Simulation summary

Calculations on a single Cu adatom on a 1-ML pseudomorphic Ni overlayer on Ru(0001) with transition-state theory on r2SCAN+rVV10 with PBEsol's prefactor (remark: not checked against measurements; the added element's arrangement is assumed) yield a jump rate per path along the easiest diffusion direction at 25 °C of 8.5e+10 s⁻¹.

Calculations on an In atom (bonded to 6 O; to 5 O without the defect; 1.65 Å from the defect) at an O vacancy (charge +2; the missing O was bonded to 3 In; nearest metals In at 1.7 Å, In at 2.3 Å, In at 2.4 Å, In at 3.1 Å and In at 3.3 Å) in amorphous 10:1:1 indium-gallium-zinc oxide with DFT-r2SCAN (remark: such values missed their lab check, which had only other elements; a learned potential made the glass; includes a lasting rearrangement of the glass) yield a nuclear quadrupole interaction constant C_Q(¹¹⁵In) of 265 MHz and a η (EFG) of 0.16.